Simulation summary

initially bare bixbyite Y2O3(111), after adsorbing 4.6 HCl per nm², 1.94 nm² cell | r2SCAN+rVV10 (remark: a rebuilt layer, which a real surface needn't reach; from a provisional projection) | average Cl–Y ICOHP of added Cl bonded to 3 Y: -2.22 eV | average Cl–Y ICOBI of added Cl atoms coordinated to 3 Y: 0.32